formula & system & functional & remark & ΔE‡ relative to the separated reactants [eV] & energy barrier with respect to the adsorbed state [eV] & ΔE‡ shift of the TS level by the inhibitor (inhibited − uninhibited, best site on each) [eV] & energy of the adsorbed products relative to the separated reactants [eV] & overall energy change of reaction from isolated reactants to isolated products [eV] \\
\hline
methylated amorphous SiO2 (a model of SiOCH), with 2.8 Si-CH3 and 1.4 OH per nm² & reaction O-H* + CoCp(CO)2 → O-Co(CO)2* + CpH (CoCp(CO)2 = dicarbonyl(cyclopentadienyl)cobalt) at a full inhibitor layer of bis(dimethylamino)dimethylsilane (bound by SiMe2(NMe2)2 + H* → SiC4H12N* + C2H7N; 0.7 per nm²), 1.45 nm² cell & rev-vdW-DF2//r2SCAN+rVV10 & not checked against measurements; one patch of a glass that a learned potential made; the slab may have a lower form & 1.51 & 2.02 & 0.39 & 1.08 & 2.06 \\